Computed values

Be4Ni3Al5O16 [P1], (11-2) surface; DFT-r2SCAN (remark: may be polar); surface energy 1.78 J/m²
Ta$_{2}$Mn$_{3}$Al [R$\bar{3}$m], (20$\bar{2}$5)-oriented surface; DFT-r2SCAN; surface energy 2.58 J/m²